Calculated properties

crystal	space group	system	functional	remark	result	experimental value
Zr3N2	R-3m, No. 166	-	HISS	without LO-TO splitting	highest-frequency Γ mode without LO–TO splitting 513 cm^-1	-
EuMn2Bi2	P-3m1, No. 164	-	PBEsol	not the ground state	net spin moment 3.10 μ_B/atom	-
SrMgCu2Si2	P-3m1, No. 164	-	HSEsol	without LO-TO splitting	highest-frequency Γ mode without LO–TO splitting 308 cm^-1	-
Na2LaBiTe2S2	P2/m, No. 10	-	PBEsol	-	ΔHf -1.10 eV/atom	-
TlInS	Cmcm	on the lattice of KInS	r2SCAN	-	average nearest-neighbour interatomic distance 2.762 Å; average of the 4 shortest interatomic distances from the Tl site 3.161 Å	-
Sb2S2Se	R-3m, No. 166	-1.5% isotropic strain within the (0001) plane	rVV10	-	average in-plane stress (tensile positive) -1.471 GPa	-
NaMg2AlS4	I-42m, No. 121	-	r2SCAN+D3(BJ)	-	conduction-band effective mass 0.29 m0	-
NbO	P-6m2, No. 187	-	OFR2	-	ΔHf -1.62 eV/atom	NbO (Pm-3m): formation enthalpy -405.8 kJ/mol (298 K)